{"formula": "AgHgKS₂", "sg": "C2/m, monoclinic", "case": "-1.5% biaxial strain in the (010) plane", "xc": "PBEsol", "CBM effective mass [m_e]": 0.15}
{"formula": "C12H4N2Te2", "sg": "P-1", "xc": "r2SCAN+D3(BJ)", "CBM effective mass [m_e]": 1.93}
{"formula": "ScAl3BN5", "sg": "R3m", "xc": "TASK", "CBM effective mass [m_e]": 3.96}
{"formula": "brookite O₂Ti", "experimental value": "O2Ti (anatase, I41/amd): electron mass 1 m_e (single crystal)", "xc": "WC", "CBM effective mass [m_e]": 1.28}